We ran PBE on Al8As3PSb4 [I-4m2] and found that its effective mass of electrons is 0.13 m_0.

We ran PBE on stannic oxide [P4_2/nmc] and found that its enthalpy of formation is -1.46 eV/atom. In the lab, SnO2 (tetragonal, P42/mnm) shows a formation enthalpy of -577.6 kJ/mol (298.15 K).

We ran PBE+D3(BJ) on a two-dimensional structure of Ga2TeSe [P3m1] (number of layers: 1) (remark: doubtful) and found that its conduction band minimum below the vacuum level is 4.16 eV.

We ran GW (G₀W₀@PBE) on Be2SeS [P-4m2] and found that its theoretical band gap Eg is 3.67 eV.

When a two-dimensional structure of Ta3NbS8 is calculated with SevenNet-l3i5 (machine-learned potential), the average in-plane Young's modulus Y2D is 74.55 N/m.

We ran PBEsol on a neutral Nb-on-Pt antisite in A15 Nb3Pt [Pm-3n] (32-atom cell) and found that its density of electronic states g(E) within roughly 0.4 eV on either side of the Fermi level is 0.973 states/eV per atom.

When Cs4SnGeI11Cl [Cm] is calculated with PET-OMAD-S (machine-learned potential), the enthalpy of formation is -1.06 eV/atom.

When the GeSiO4(001) surface [P-42_1m] (film thickness 5.6 Å) is calculated with PBEsol, the valence band maximum below the vacuum level is 8.06 eV.

We ran optB88-vdW on selenium-site chlorine (next to 1 Mo and 2 Ta) in a sheet of TaMoSe4 (sublattice concentration 1/24) (remark: doubtful) and found that its work function φ is 5.63 eV.

When a neutral lutetium-on-aluminum antisite defect (12-fold site) in LuThAl6 [P-6m2] (24-site supercell) is calculated with PBEsol, the density of electronic states g(E) within roughly 0.4 eV on either side of the Fermi level is 0.434 states/eV per atom.

When germanium-site gallium in GeSi2C2Sn [P3m1] (with 25% gallium) is calculated with PBE, the cell parameter a is 3.504 Å, the unit-cell parameter c is 8.891 Å, the mean dopant-site bond length (CN = 3) is 2.315 Å and the ΔV/V (per-atom volumes) is -0.302 %.

When Al6Ga2P7Sb [Cm] is calculated with GFN1-xTB (tight binding), the energy relative to the composition-weighted average of Ga8P7Sb and Al8P7Sb in their Cm forms is -32.24 meV per atom.